Ga3PAs2 (P3m1, No. 156) by HSEsol -> calculated bandgap 1.29 eV
MgY2GeS6 (P-6m2, No. 187) by DFT-LDA -> calculated bandgap 0.00 eV
orthorhombic SrSnO3 (Pnma, No. 62) by GGA-PBE -> calculated bandgap 1.76 eV [measured: optical gap 4.06 eV (perovskite)]
GeCr2O4 (Fd-3m, No. 227) by GGA-PBE (remark: not the ground state) -> calculated bandgap 0.51 eV
La2PbS4 (I-42d, No. 122), (110) biaxial strain, ε = -2.4% by PBE0@PBE (remark: doubtful: the k-points may have missed a band edge, or a crossing of bands) -> calculated bandgap 3.72 eV
ordered Ga0.4Al0.6P (C2, No. 5), at the lattice parameters of Ga2Al3As5 by PBE+D3 -> calculated bandgap 1.76 eV
LaAlO3 (I4/mcm, No. 140) by GW (G0W0 from PBE) -> calculated bandgap 4.88 eV [measured: LaAlO3 (perovskite, R-3c): band gap 5.6 eV]
VOCl, isolated sheet, in-plane εxx = εyy = +1% by HSE -> calculated bandgap 2.52 eV
NiCu2Sn (P-6m2, No. 187) by GGA-PBEsol -> calculated bandgap 0.00 eV
MgTiO3 (R3m, No. 160) by PBEsol+U -> calculated bandgap 2.19 eV [measured: MgTiO3 (R-3): band gap 3.7 eV (298 K)]
ordered Li3OCl0.5Br0.5 (P4/mmm, No. 123), uniaxial [001] strain of +3.6%, laterally clamped by HSE06@PBE -> calculated bandgap 5.92 eV
alpha-LiAlO2 (R-3m, No. 166), uniaxially strained by +1% along [0001] by HSE06@PBE -> calculated bandgap 8.28 eV
Sb2Te3 (C2/c) by HSEsol (remark: doubtful: the run may have ended in a false, metastable or unconverged electronic or spin state) -> calculated bandgap 0.00 eV [measured: Sb2Te3 (phase not stated): band gap 0.3 eV (thermal gap, slowly crystallized samples; zero gap also reported)]
Sr2MgIrO6 (Fm-3m, No. 225), (001) biaxial strain, ε = -3.6% by r²SCAN (remark: not the ground state) -> calculated bandgap 0.00 eV
cotunnite-type CaH2 (Pnma) by PBE0@PBE -> calculated bandgap 4.87 eV
Ga2AlBN4 (Cm, No. 8) by r²SCAN -> calculated bandgap 2.28 eV